Computed values

rhombohedral F8Li6Sr in R-3 | r2SCAN | electron effective mass m* 0.71 m0
trigonal Ga2In4SSe5 in P3m1, at a pressure of 4 GPa | HSE06+D3 | electron effective mass m* 0.13 m0